Calculated properties

(101) surface of α-cristobalite SiO2 with 4.9 Q³ silanols/nm², band of the Si-O stretch of OH bonded to Si (mixed with the motion of the slab's own bonds; bend of OH bonded to Si; the higher in wavenumber of 2 such; 2 modes per cell) at the reacting site after the step O-HfBr3* + H2O → O-HfBr2(OH)* + HBr (earlier: HfBr4 binds at O-H and loses Br as HBr), slab model with a cell area of 1.6 nm² / DFT-PBEsol (remark: not checked against measurements; the product may have lower forms; rough, from few k-points) / infrared intensity per cell, sum of the two in-plane polarizations: 150 km/mol